{"compound": "C₁₂H₁₄O₄Zn", "space_group": "Cc", "method": "r²SCAN+rVV10", "shear modulus [GPa]": 11.1, "Young's modulus (Y) [GPa]": 28.5, "ν": 0.28, "density ρ [g cm⁻³]": 1.84, "bulk modulus under hydrostatic loading [GPa]": 17.4, "A^U": 2.5}